Simulation summary

hybrid DFT (HSE06) gives Be3ZnCd2Se3Te3 [P31m] (remark: doubtful: it includes the strain energy of another functional's geometry) a ΔE_mix vs. P3m1 BeCdSeTe and P3m1 BeZnSeTe of -1.549 meV/atom.